Calculations on a (010)-oriented surface of thenardite (Na2SO4) (#70) (film 12.2 angstroms in thickness) with rSCAN yield a VBM depth below vacuum of 6.84 eV.
With PBE+D3(BJ), we obtain for a sheet of PtPdS4 (P2/m) (2 layers) a CBM depth below vacuum of 5.28 eV.
Calculations on a freestanding sheet of VSSe (#156) (2-layer stack) with PBE+D3(BJ) (remark: doubtful) yield a workfunction of 4.92 eV.
Calculations on a substitutional C impurity at the N site in B1 ZrN (1 out of 16) with DFT-r2SCAN yield an energy of substitution of 1.42 eV.
With DFT-PBEsol, we obtain for a (100)-oriented surface of FeNi6 (#12) (film 8.2 angstroms in thickness) a net spin moment of 0.97 μ_B/atom.
With DFT-PBEsol, we obtain for GaP (#119) (with +1.2% equibiaxial strain applied parallel to (001)) a calculated largest spacing between adjacent energy levels near the Fermi level of 1.448 eV and a calculated energy of the lowest unoccupied state relative to the highest occupied state of 1.448 eV. When unstrained GaP (phase not stated) is measured, the band gap is 2.26 eV (near room temperature).
With DFT (LDA), we obtain for a (010)-oriented surface of Ge2Sb2Se5 (#8) (film 11.2 angstroms in thickness) a surface formation energy of 0.27 J/m2.
With DFT-PBE, we obtain for a (110)-oriented surface of MnPdNiAl (#99) (film 6.3 angstroms in thickness) a workfunction of 4.56 eV.
With DFT-PBEsol, we obtain for a (11-20)-oriented surface of TiSiC2 (#160) (film 9.5 angstroms in thickness) a CBM depth below vacuum of 3.53 eV.
With DFT-PBE, we obtain for Hf2ZrTiN4 (#25) a lattice constant a of 3.187 Å, a cell length b of 4.496 Å and a c of 6.358 Å.
Calculations on Ga substituting for As in Ni2Zn2SbAs (P4mm) (1 in 4) with DFT-PBEsol yield an energy of substitution of -0.35 eV.
Calculations on ZrSe3 (#11) with PBE+D3(BJ) yield a calculated energy gap of 0.00 eV. Measurements on ZrSe3 (P21/m) find an optical gap of 1.25 eV (ZrSe3 type).